Computed values

RbAgI2 in I-4m2, neutral V_Ag center, pure-element reservoirs, 36-atom supercell by HSE06 (remark: doubtful: it includes the strain energy of another functional's geometry) -> E_form 1.8 eV